Calculated properties

Crystal	Space group	System	Method	Result
orthorhombic ordered Mg<sub>1.5</sub>Zn<sub>0.5</sub>YSi<sub>2</sub>	Fmmm	-	r2SCAN	D(E) averaged from about 0.4 eV below to about 0.4 eV above E<sub>F</sub> 0.292 states/eV per atom; maximum zone-centre vibrational frequency of the computational cell 480.4 cm-1
LaYSc2Au4Ga4	C2/m	-	r2SCAN+D3(BJ)-ATM	D(E) averaged from about 0.4 eV below to about 0.4 eV above E<sub>F</sub> 0.429 states/eV per atom
tetragonal Zn<sub>4</sub>AgInLa<sub>6</sub>	I4/mmm	uniaxial strain ∥ [001]: -1.2%	PBEsol	D(E) averaged from about 0.4 eV below to about 0.4 eV above E<sub>F</sub> 0.957 states/eV per atom; E(ε) − E(0) 0.351 meV per atom; σ<sub>uniaxial</sub> (tensile > 0) -0.363 GPa
monoclinic Sn<sub>4</sub>Ge<sub>2</sub>Si<sub>3</sub>C<sub>3</sub>	Cm	-	HSE06	D(E) averaged from about 0.4 eV below to about 0.4 eV above E<sub>F</sub> 0.086 states/eV per atom; mixing enthalpy with respect to P3m1 Ge<sub>2</sub>SiC and P3m1 Sn<sub>2</sub>SiC 10.54 meV per atom
monoclinic Zn<sub>2</sub>PdCa<sub>2</sub>	C2/m	-	AM05	D(E) averaged from about 0.4 eV below to about 0.4 eV above E<sub>F</sub> 0.499 states/eV per atom
orthorhombic Cr<sub>2</sub>MnMo<sub>3</sub>V<sub>6</sub>	Cmmm	-	HSE06	D(E) averaged from about 0.4 eV below to about 0.4 eV above E<sub>F</sub> 0.586 states/eV per atom
orthorhombic Ta<sub>5</sub>WC<sub>6</sub>	C222	-	PBEsol	D(E) averaged from about 0.4 eV below to about 0.4 eV above E<sub>F</sub> 0.402 states/eV per atom; polycrystalline shear modulus in the Voigt-Reuss-Hill approximation 75.06 GPa; Hill-averaged Young's modulus 204.2 GPa; Poisson's ratio (Voigt–Reuss–Hill average) 0.360; speed of sound (longitudinal, polycrystalline) 5.388 km/s; polycrystalline shear wave velocity 2.516 km/s
tetragonal VNbF<sub>6</sub>	I4/mmm	+1% uniaxial deformation along [110], cell otherwise fixed	PBEsol	D(E) averaged from about 0.4 eV below to about 0.4 eV above E<sub>F</sub> 0.518 states/eV per atom; maximum zone-centre vibrational frequency of the computational cell 543.2 cm-1; maximum local spin moment 1.998 μ_B; E(ε) − E(0) 1.198 meV per atom; σ<sub>uniaxial</sub> (tensile > 0) 2.378 GPa
monoclinic NiPt<sub>2</sub>Nb	C2/m	-	HSE06	D(E) averaged from about 0.4 eV below to about 0.4 eV above E<sub>F</sub> 0.491 states/eV per atom; spin polarization near the Fermi level 55.14 %; maximum local spin moment 0.572 μ_B
monoclinic ordered YSn<sub>0.5</sub>Ge<sub>0.5</sub>	Pm	-	PBEsol	D(E) averaged from about 0.4 eV below to about 0.4 eV above E<sub>F</sub> 0.530 states/eV per atom; maximum zone-centre vibrational frequency of the computational cell 200.2 cm-1; mixing enthalpy with respect to Cmcm YSn and Cmcm YGe 28.02 meV per atom
orthorhombic Al<sub>2</sub>CuIr	Cmme	-	HSE06	D(E) averaged from about 0.4 eV below to about 0.4 eV above E<sub>F</sub> 0.058 states/eV per atom
trigonal TiNbHfN<sub>3</sub>	P312	-	LDA	D(E) averaged from about 0.4 eV below to about 0.4 eV above E<sub>F</sub> 0.529 states/eV per atom